[SevenNet-l3i5 (machine-learned potential)] MgHfO3 (Cm, monoclinic) (remark: without LO-TO splitting): highest zone-center phonon frequency = 663 cm-1
[PBE+D3(BJ)] BiSb3Te6 (R3m), -4.5% biaxial strain in the (0001) plane, other dimensions held: energy relative to the unstrained cell = 46.25 meV/atom, mean in-plane stress, positive in tension = -5.121 GPa